First-principles data

DFT (LDA) run on Re2S3Se in P-1, freestanding sheet, 1 layer finished: ionisation energy = 5.99 eV
DFT-PBEsol run on Rb2NiSb2, (100)-oriented slab, about 7 Å thick (on the ordered crystal's own axes), with As for the outermost Sb finished: ionisation energy = 1.91 eV
HSEsol run on Hg3S2Te(010) surface in Cc, 13.0 Å film finished: ionisation energy = 5.72 eV
DFT (LDA) run on Sn2Ge3C(100) surface in Imm2, 3.9 Å film finished: ionisation energy = 4.83 eV
DFT-r2SCAN run on LaRuSbO6(11-20) surface in P312, 5.3 Å film finished: ionisation energy = 6.01 eV
DFT-r2SCAN run on Ge3Si(010) surface in Pmc2_1, 6.9 Å film, hydrogen-capped finished: ionisation energy = 4.61 eV
AM05 run on ScSeS in P-1, (100) surface, 7.4 Å film finished: ionisation energy = 4.27 eV
DFT-HSE06 run on ScIn2N3 in Immm, (010) surface, 7.0 Å film finished: ionisation energy = 4.52 eV
optB88-vdW run on RbSnInCl6(11-20) surface in P312, 14.1 Å film finished: ionisation energy = 6.99 eV
optB86b-vdW run on Th2S2SeH2, tellurium-for-selenium substitution in a sheet, 1 in 4 finished: ionisation energy = 7.21 eV
SOGGA run on RbMgAgTe2 in I-4m2, (100) surface, 11.2 Å film finished: ionisation energy = 3.77 eV
DFT-r2SCAN run on Fr2TlAlF6(110) surface in Fm-3m, 12.9 Å film finished: ionisation energy = 7.04 eV